Crystal, Symmetry, Case, Functional, Remark, Result
ordered K0.25Na0.75HS, P1, -, DFT-HSE06, -, theoretical band gap 4.17 eV
MgPtPdAg, Pmmm, "neutral Ag vacancy, 32-atom cell", DFT-r2SCAN, -, average outward relaxation of the first-neighbor shell around the defect -0.056 angstrom; greatest distance moved by any host atom 0.099 angstrom
AuPd2Y2, P4/mbm, "(100) facet, film thickness 7.4 Å", DFT-r2SCAN, doubtful, DOS within ~0.2 eV of EF 0.486 states/eV per atom
Ca8Sb5Te, I-4, "neutral Sb vacancy (VSb) (site 2 of 2), 28-site supercell, all Δμ = 0 relative to the elemental phases", DFT-PBEsol, -, E_f 1.68 eV
Ag2Pd3Y3, P63/mcm, "(10-11) facet, film thickness 8.8 Å", DFT-HSE06, -, DOS within ~0.2 eV of EF 0.487 states/eV per atom
Au12Ge, Im-3, "(001) facet, film thickness 11.5 Å", DFT-HSE06, -, work function 4.94 eV
disilicon carbide, I-4m2, "(100) facet, film thickness 8.1 Å", DFT (LDA), doubtful: it includes the strain energy of another functional's geometry, E_surf 1.82 J/m²
ordered Ga0.25Al0.75N, P-4m2, "neutral Al vacancy (VAl) (site 1 of 2), cell size N_atoms = 32", DFT-r2SCAN, -, net magnetic moment of the simulation cell (spin only) 1 μ_B; largest atomic spin magnetic moment 0.197 μ_B
Ga4W, Im-3m, "neutral Ga vacancy (VGa), cell size N_atoms = 40", DFT-r2SCAN, "doubtful: the moment doesn't fit the electron count, so bands are partly filled on this k-mesh", net magnetic moment of the simulation cell (spin only) 0.547 μ_B; largest atomic spin magnetic moment 0.057 μ_B
Pb3Sn2Se4Te, Cm, "neutral Pb vacancy (site 3 of 3), 30-atom cell, from the pure elements", DFT-PBEsol, doubtful, E_f 1.18 eV
Sn5MgTe6, C2/m, -, vdW-DF3-opt1, doubtful: the gap is so narrow that the bands may be inverted, conduction-band effective mass 0.21 m_0
Ag2TeSe4, Pbam, "As incorporated on the Se sublattice (AsSe) (2-fold site), 1/16 substitution", DFT-PBEsol, -, energy of substitution -0.12 eV